Calculations on LiHfSnS$_4$ (space group Imma) with HSE yield a calculated energy gap of 0.00 eV. In experiments on Sc2Se3 (Fddd), the band gap is 2.13 eV. Calculations on Sc$_2$Se$_3$ (space group C2/m) with GW (G0W0 from r2SCAN) yield a calculated energy gap of 1.94 eV. Calculations on K5BiO5 (space group C2/c) with HSE yield a calculated energy gap of 3.04 eV. Calculations on CsRbCN2 (space group Cm) with HSE yield a calculated energy gap of 3.94 eV. With HSE, we obtain for C13H11NO3S (space group P-1) a calculated energy gap of 2.77 eV. With HSE, we obtain for Rb$_5$AgBi$_2$ (space group P6$_3$/mmc) a calculated energy gap of 0.50 eV. Calculations on Sc4CO3 (space group Pm-3m) with HSE yield a calculated energy gap of 0.00 eV. With r²SCAN, we obtain for Sc$_3$Zr$_3$FeTe$_2$ (space group P$\bar{6}$2m) a calculated energy gap of 0.00 eV.